First-principles data

TASK gives C on O's site near the interface of amorphous Al2O3 on amorphous InGa3Zn2O8 (1.0 Å into the amorphous InGa3Zn2O8 from interface 1) (remark: one site in one model; a metastable level in HSE06; a nearby site is lower; a lower state of another sort isn't counted; includes a wider rearrangement of the stack; an unsure charge correction; the same calculation in HSE06 missed its lab check) a trap energy ET − EV for the +4/+3 transition, with respect to the a-InGa3Zn2O8 valence band of 1.69 eV.
DFT-r2SCAN predicts that substitutional Zn on an Hf site near the amorphous HfO2/amorphous InGa3Zn2O8 interface (5.6 Å into the amorphous HfO2 from interface 2, at a site bonded to 7 O) (remark: one site in one model; the glass itself may hold the carrier; includes a wider rearrangement of the stack; involves a charge at which the stack's own anions bond to each other; not converged with the cell's size; the same calculation in HSE06 missed its lab check) has a trap energy ET − EV for the 0/-2 transition, with respect to the a-InGa3Zn2O8 valence band of 0.42 eV.